{"compound": "a-In–Ga–Zn–O with cation ratio In:Ga:Zn = 2:1:3", "system": "O atom (bonded to 2 Ga and 1 Zn; to 1 Ga and 2 Zn without the defect; 2.22 Å from the defect) at an O vacancy (charge +2; the missing O was bonded to 2 Ga and 2 Zn; nearest metals Ga at 2.1 Å, Zn at 2.2 Å, Zn at 2.4 Å, Ga at 2.4 Å and Zn at 3.2 Å)", "method": "DFT (r2SCAN)", "remark": "not checked against measurements; a learned potential made the glass; without the cell's charged background, about 0.2 eV higher per unit of positive charge; with the core hole its sign may differ", "initial-state O 1s binding energy relative to the average for oxygen in the defect-free film [eV]": 0.26, "initial-state contribution to the O 1s binding energy shift, referenced to the same atom with no defect present [eV]": 0.49}
{"compound": "low-cristobalite SiO2 (101) facet terminated by single silanols at 4.9/nm²", "system": "surface O atom (bonded to H and Si, and to B of the adsorbate; donating an H bond to O; 0.1 Å below the adsorbate-free surface's top heavy atom) beside intact adsorbed BI3, coverage 0.61 per nm²", "method": "r2SCAN ΔSCF on r2SCAN+rVV10 geometries", "remark": "its lab check passed, but had no case like this", "O 1s core-level binding energy (CLBE, from the surface's pre-adsorption vacuum level, aligned to one measured peak) [eV]": 540.27, "binding energy offset of the oxygen 1s photoemission peak from the substrate's own peak [eV]": 2.30, "O 1s BE shift from the substrate line (initial-state part only) [eV]": 2.53, "final-state component of the O 1s CLS (referenced to the substrate line) [eV]": -0.23}
{"compound": "amorphous ZrO2", "system": "reaction Zr-O + H2S → Zr-SH + H-O of one molecule with one Zr-O bond, at one 2.18 Å bond picked as typical, with the attacked Zr bonded to 7 O, and the leaving O to 3 Zr at angles of 102° and 103° to the bond", "method": "PBE0-D3(BJ) on r2SCAN+rVV10 geometries", "remark": "a learned potential made the glass", "calculated Γ-point band gap of the cell before the molecule is introduced [eV]": 5.95, "calculated Eg(Γ) of the cell in the reactant complex [eV]": 5.58}
{"compound": "missing O atom with H added, near the boundary of amorphous ZrO2 on amorphous Al2O3", "system": "5.2 Å into the amorphous Al2O3 from interface 1", "method": "DFT (r2SCAN)", "remark": "one site in one model; a nearby site is lower; a lower state of another sort isn't counted; a lower structure may be missing; the passivant doesn't stay bonded at the defect; includes a wider rearrangement of the stack; its depth differs with its charge; not checked against measurements", "hydrogen binding energy (positive when bound, relative to the free atom) for EF at the top of the valence band of amorphous ZrO2 [eV]": 5.91}
{"compound": "c-indium(III) oxide", "system": "lithium substituting for indium (Li_In), C2-symmetric In site, charge +1, 1 unpaired electron, no free-carrier scattering, 1e20 defects/cm³", "method": "PBEsol (partly with r2SCAN force constants) + T-matrix and Boltzmann transport", "remark": "the same calculation in r2SCAN missed its lab check on dopants that give free carriers; leaves out scattering by the defect's spin or reorientation", "lattice thermal conductivity at room temperature with defect scattering from the mass difference only [W m⁻¹ K⁻¹]": 12.2}
{"compound": "CoCp2 adsorbed on Ge(100)-(2×1), with one Cl on each dimer atom", "system": "coverage 0.78 per nm², intact", "method": "r2SCAN+rVV10", "remark": "the gap nearly closes, so it's sensitive to the cell and method", "Q_Bader(adsorbate), net [e]": 0.62, "shift in the local vacuum level above the surface upon adsorption [eV]": -2.34, "magnitude of the net Hirshfeld spin moment on the adsorbate [μ_B]": 0.32}
{"compound": "polar orthorhombic (Pca21) HfO2 with Ba on 6.25% of the cation sites and Mo on 6.25% of the cation sites", "system": "stress-free, one quasi-random Hf28Ba2Mo2O64 cell, uniform polarization reversal with the polar and spacer layers swapping roles", "method": "DFT (LDA)", "remark": "not checked against measurements", "polarisation switching barrier [meV per formula unit]": 32.4, "ΔE between final and initial polarization states, E_final − E_initial, with dopants kept on their original sites [meV per formula unit]": -8.2, "spontaneous polarization Ps (half the switched charge along c) [μC/cm²]": 54.6}
{"compound": "pyridine adsorbed on GaN(10-10), with one OH on each top Ga and one H on each top N", "system": "coverage 1.01 per nm², intact", "method": "ωB97M-V//r2SCAN+rVV10", "remark": "not checked against measurements", "E_slab+ads − E_slab − E_ads,free [eV]": -0.64}
{"compound": "the aqueous cleavage of the Si-N bond of Si(NH2)3-NH2 (a cluster model of silicon nitride) by OH⁻", "system": "6 further explicit waters, etchant at 1 mol/L, associative path", "method": "LC-ωPBE-D3(BJ)/SMD//B3LYP-D4", "remark": "this method missed its lab check", "Gibbs free energy of the reactant complex relative to the separated reactants at 25 °C [kJ/mol]": 14.0, "G_rel of the 1st TS (forming Si–O bond, 25 °C, zero at separated reactants) [kJ/mol]": 51.4, "relative Gibbs energy of intermediate 1 (adduct, 25 °C, separated reactants = 0) [kJ/mol]": 22.2, "Gibbs free energy of the second intermediate (adduct) relative to the separated reactants at 25 °C [kJ/mol]": 3.3, "relative Gibbs energy of intermediate 3 (adduct, 25 °C, separated reactants = 0) [kJ/mol]": 6.2, "ΔG(separated reactants → product complex) at 25 °C [kJ/mol]": -49.1}
{"compound": "the reactant complex of the gas-phase ligand exchange TaH2(CH3O)3 + BH3 → TaH3(CH3O)2 + BH2OCH3", "system": "singlet", "method": "r2SCAN-D4//ωB97X-D3(BJ)", "remark": "not checked against measurements", "ΔH(298 K) relative to separated reactants [kJ/mol]": -186.4}
{"compound": "GaN (P63mc) with Zr on 1.39% of the Ga sites (6.1×10²⁰ cm⁻³)", "system": "periodic array of neutral dopants, at the undoped r2SCAN lattice, no spin-orbit coupling", "method": "LAK on r2SCAN geometries", "remark": "not checked against measurements", "Fermi level relative to the conduction band minimum in the rigid-band model of the undoped host with the same number of electrons [eV]": 0.929, "electronic density of states at EF from the undoped band structure, rigidly filled with the same number of conduction electrons [per eV per cm³]": 1.3e+21}
{"compound": "Sb on the Si site at the coincidence interface between the (110) face of tetragonal MoSi2 and two graphene layers", "system": "one solute atom per 0.71 nm², matched at 4:13 surface cells, rotated by 13.9°, graphene strained by 2.1% and 1.8%", "method": "r2SCAN+rVV10", "remark": "the same calculation in r2SCAN missed its lab check; an idealized interface, with no sites tried inside the graphene", "Rice-Wang strengthening energy per solute atom (positive = strengthening, negative = embrittling), solute remaining on the MoSi2 surface [eV]": -0.76, "solute-induced change in the work of separation per unit area, with the solute left on the MoSi2 fracture surface [J/m²]": -0.17}
{"compound": "an O vacancy with added H near the interface of orthorhombic Hf0.5Zr0.5O2(100) on amorphous SiO2", "system": "5.9 Å into the orthorhombic Hf0.5Zr0.5O2 from interface 1", "method": "hybrid DFT (HSE06)", "remark": "one site in one model; the passivant doesn't stay bonded at the defect; a nearby site is lower; a lower state of another sort isn't counted; its depth differs with its charge; this method missed its lab check", "ε(+3/+1) − E_VBM (orthorhombic Hf0.5Zr0.5O2) [eV]": 2.42}
{"compound": "oxygen vacancy near the HfO2/GaN(0001) interface", "system": "0.8 Å into the amorphous HfO2 from interface 1, the Ga face, (0001), of GaN against HfO2", "method": "TASK", "remark": "one site in one model; a metastable level in HSE06; includes a wider rearrangement of the stack; the same calculation in HSE06 missed its lab check", "trap energy ET − EV for the +1/0 transition, with respect to the GaN valence band [eV]": 1.59}
{"compound": "Ni2Al3", "space_group": "P-3m1", "system": "vacancy-assisted tantalum migration, on Al's site, paired with a vacancy of Al", "method": "DFT (r2SCAN)", "QTAIM charge of Ta in the ground-state configuration [e]": 1.18, "magnetic moment of Ta in the lowest-energy state [μ_B]": 0, "ΔV_rel (ground state) [Å^3]": -0.4, "d_min(Ta-Ni) in the lowest-energy configuration [Å]": 2.42, "d_min(Ta-Al) in the lowest-energy configuration [Å]": 2.84}
{"compound": "reaction Ir(C2H4)(acac)* → Ir(acac)* + C2H4* on Ir(100)", "system": "acac: acetylacetonate", "method": "r2SCAN+rVV10//rev-vdW-DF2", "remark": "this method puts whole depositions too far uphill", "surface reaction energy ΔE, each adsorbate in its own cell [eV]": 0.01}
{"compound": "reaction CuI* + Zn* → ZnI* + Cu* on Cu(111)", "method": "harmonic transition-state theory on r2SCAN+rVV10//rev-vdW-DF2", "remark": "the same calculation in rev-vdW-DF2 missed its lab check on barriers; an adsorbate has partly split; no saddle, and the path may rise further", "log₁₀(k_−1/s⁻¹), reverse step, per site with θ = 1 for each reacting adsorbate, T = 300 °C": 12.3}
{"compound": "rutile titanium dioxide", "system": "cobalt substituting for titanium (Co_Ti), net spin 3 μB at charge +2 and 2 μB at charge +1", "method": "DD-r2SCAN", "remark": "the same atoms are lower as another defect; one charge is never the lowest (negative U); depends on the cell's size; such values missed their lab check", "effective phonon energy ħΩ in charge state +2, along the +2/+1 configuration coordinate [meV]": 25, "lattice relaxation energy in charge state +1, starting from the relaxed structure of charge state +2 [eV]": 1.10, "mean number of phonons emitted (Huang–Rhys factor) on relaxing in charge state +1 from the charge +2 geometry": 34, "effective phonon energy ħΩ in charge state +1, along the +2/+1 configuration coordinate [meV]": 27}
{"compound": "hafnon (hafnium silicate)", "system": "boron substituting for silicon (B_Si), net spin 2 μB at charge +1 and 1 μB at charge 0", "method": "DD-r2SCAN", "remark": "the same atoms are lower as another defect; the carrier changes its orbital on the way; from an extrapolated curve; such barriers missed their lab check, and real ones can be far lower", "classical hole capture barrier at charge 0 from the configuration coordinate diagram [eV]": 0.00}
{"compound": "zincblende gallium arsenide", "space_group": "F-43m", "system": "silicon–vacancy complex (Si_As–V_As), charge -1, spin 1/2, about C1 symmetry, nucleus: Si with 4 Ga at 2.35 to 2.41 Å, part of the defect, 4.6 Å from the atom with the most spin", "method": "r2SCAN on HSE06 geometries", "remark": "this charge is never the stable one", "site spin magnetisation (Voronoi-cell integration) [electrons]": 0.002}
{"compound": "interstitial O near the interface of SiO2 on the polar faces of Al0.25Ga0.75N", "system": "5.1 Å into the Al0.25Ga0.75N from interface 2, the N face, (000-1), of Al0.25Ga0.75N against SiO2, bonded to 2 Al + 2 Ga at charge +2, bonded to 3 Al at charge -2, Fermi level at the VBM of Al0.25Ga0.75N, against O2 molecules", "method": "DFT (r2SCAN)", "remark": "one site in one model; not checked against measurements", "E^f (q = 0) [eV]": 0.73, "E^f (q = -1) [eV]": 3.21}
{"compound": "P replacing Co at the coincidence-site interface joining the (001) face of B20 CoSi to the Ta-terminated (0001) face of WC-structured TaN", "system": "substituting for Co 1.1 Å from the interface plane, one solute atom per 1.54 nm², matched at 8:21 surface cells, rotated by 0°, TaN strained by -0.5% and -1.5%", "method": "DFT (r2SCAN)", "remark": "not checked against measurements; an idealized interface, with no sites tried inside the TaN; r2SCAN probably overstates its magnetism; a lower, rearranged form isn't counted; the host has moments that may be an artifact; the interface was relaxed in a higher electronic state", "E_seg relative to a substitutional site in bulk CoSi (negative if bound) [eV]": -2.64}
{"compound": "a-In–Ga–Zn–O with cation ratio In:Ga:Zn = 10:1:1", "system": "In atom (bonded to 5 O at 2.05 to 2.19 Å), defect-free, quenched sample 5", "method": "LAK on r2SCAN geometries", "remark": "such values missed their lab check, which had only other elements; a learned potential made the glass; the sign means little, as η is near 1", "¹¹⁵In NMR quadrupolar coupling parameter C_Q [MHz]": 195}
{"compound": "gaseous AsMe2(NHMe)", "system": "name: dimethyl(methylamino)arsine", "method": "G0W0@ωB97X-D3(BJ)//ωB97X-D3(BJ)", "binding energy of occupied level 1 counted down from the HOMO, degenerate levels counted once [eV]": 8.8, "binding energy of occupied level 2 counted down from the HOMO, degenerate levels counted once [eV]": 9.0, "binding energy of occupied level 3 counted down from the HOMO, degenerate levels counted once [eV]": 11.4, "binding energy of occupied level 4 counted down from the HOMO, degenerate levels counted once [eV]": 12.2, "binding energy of occupied level 5 counted down from the HOMO, degenerate levels counted once [eV]": 13.9, "binding energy of occupied level 6 counted down from the HOMO, degenerate levels counted once [eV]": 14.6}
{"compound": "bare θ-TaN(0001), ending in Ta", "system": "ordered monolayer of the carboxylic acid C5H10O2 (R-COOH → RCOO* + ½ H2, R = butyl), 5.38 molecules per nm², 2 per cell", "method": "BEEF-vdW on rev-vdW-DF2 geometries", "remark": "not checked against measurements", "substrate work function before coating [eV]": 5.25}
{"compound": "Ta(110) with a terrace F coverage of 3.3 nm⁻²", "system": "etch step *TaF3 + *F → TaF4(g) (the Ta is an adatom, and takes F from the terrace), 1.23 nm² cell", "method": "r2SCAN+rVV10", "remark": "not checked against measurements; the initial surface has a lower form; the open-shell product is less sure", "reaction energy with the separated products as the final state [eV]": 3.79}
{"compound": "amorphous Ga-Zn oxide (Ga:Zn = 1:1)", "system": "O atom (neighbours Ga at 1.89 Å (which has 5 O), Ga at 1.91 Å (5 O), Zn at 2.09 Å (4 O), Zn at 2.32 Å (5 O); 3.71 Å from the defect) at an O vacancy (charge +2; the missing O was bonded to 1 Ga and 3 Zn; nearest metals Ga at 2.1 Å, Zn at 2.7 Å, Zn at 2.8 Å, Zn at 2.9 Å and Ga at 3.2 Å), 1 eV broadening, energy scale calibrated to ZnO's measured peak", "method": "r2SCAN with half a core hole", "remark": "such values missed their lab check; a learned potential made the glass; includes a lasting rearrangement of the glass", "leading-edge position of the O K-edge XAS at σ_abs = 0.25 Mb [eV]": 532.37, "normalized first moment of the O K-edge XAS spectrum over 528–548 eV [eV]": 538.82, "X-ray absorption peak energy Ep (O K edge, 1st of 2 peaks) [eV]": 535.3, "O K-edge absorption peak energy (2nd of 2 peaks) [eV]": 539.6}
{"compound": "reaction AlH(CH3)2* → AlH(CH3)* + CH3* on Al-terminated RuAl(100) precovered with 2.5 (EtCp) per nm²", "system": "1.61 nm² cell", "method": "harmonic transition-state theory on rev-vdW-DF2", "remark": "this method missed its lab check on clean surfaces' barriers; the layer rearranges into a higher form than its reference, and a lower one may exist; the barrier may be too high, as the path starts above the reactants' lowest state; the search may have missed a lower arrangement of the layer; the barrier may be too low, as DFT didn't follow the whole path", "log10 of the rate constant of the forward reaction in s⁻¹ at 200 °C": -3.3, "log10 of the rate constant of the forward reaction in s⁻¹ at 300 °C": -0.5, "log10 of the rate constant of the forward reaction in s⁻¹ at 400 °C": 1.6, "log₁₀(k_−1/s⁻¹), reverse step, per site with θ = 1 for each reacting adsorbate, T = 300 °C": 1.8}
{"compound": "gas-phase ligand exchange Ti(CH3)2Cp2 + AlCl3 → Ti(CH3)Cp2Cl + Al(CH3)Cl2", "method": "PW6B95-D3(BJ)//ωB97X-D3(BJ)", "remark": "not checked against measurements", "reaction enthalpy ΔHr (298 K) [kJ/mol]": -52.4}
{"compound": "ZrF4(s)", "space_group": "C2/c", "system": "etch reaction ZrF4(s) + DME(g) → ZrF4(DME)(g) (DME = 1,2-dimethoxyethane)", "method": "HSE06-D3(BJ)//r2SCAN+rVV10", "remark": "only r2SCAN+rVV10 has a lab check's verdict", "overall reaction energy per removed atom [eV]": 1.09}
{"compound": "amorphous InGaZnO4", "system": "O atom (bonded to 1 In and 2 Ga; 3.24 Å from the defect) at interstitial H (charge +1; as a hydroxyl; nearest metals Ga at 2.6 Å, In at 2.7 Å, In at 2.7 Å, Ga at 3.0 Å and Zn at 3.4 Å)", "method": "DFT (r2SCAN)", "remark": "not checked against measurements; a learned potential made the glass; includes a lasting rearrangement of the glass; without the cell's charged background, about 0.2 eV higher per unit of positive charge; with the core hole its sign may differ", "initial-state O 1s binding energy relative to the average for oxygen in the defect-free film [eV]": 0.44, "initial-state contribution to the O 1s binding energy shift, referenced to the same atom with no defect present [eV]": -0.12}
{"compound": "nickel", "space_group": "Fm-3m", "system": "densely packed step exposing a triangular microfacet (step B) on the (111) facet, unreconstructed, one layer high, from the vicinal (553) surface with terraces 9.2 Å wide, mean over the Ni atoms with 9 neighbours within 2.94 Å", "method": "DFT (PBEsol)", "outward relaxation perpendicular to the vicinal surface relative to the bulk-terminated position [Å]": -0.02, "mean bond-length relaxation (d − d_bulk)/d_bulk [%]": -0.6, "occupied d-band center relative to the Fermi level [eV]": -1.83, "atomic moment μat [μ_B]": 0.69}